BaPd₂Sn(1 0 1) slab (space group Pnma); r²SCAN; surface energy: 0.67 J/m2
Ba₂Pd₃Ag₁₄(123̄2) slab (space group R3̄m); r²SCAN; surface energy: 0.92 J/m2
Fe₂Co₃Si(112̄0) slab (space group P3̄m1); r²SCAN; surface energy: 2.47 J/m2
BaLaGaHfO₆(022̄1) slab (space group R3); r²SCAN; surface energy: 1.09 J/m2